- an N dangling bond (backed by two Si and one Ga) with added H near the interface of Si3N4 on the polar faces of Al0.25Ga0.75N, 1.1 Å into the amorphous Si3N4 from interface 1, the metal face, (0001), of Al0.25Ga0.75N against Si3N4: HISS (remark: one site in one model; shallow levels aren't counted; a lower structure may be missing; the carrier is trapped on other atoms nearby) stable charge state q at E_F = E_V (Al0.25Ga0.75N) 1 e, stable charge state at the CBM of Al0.25Ga0.75N 0.00 e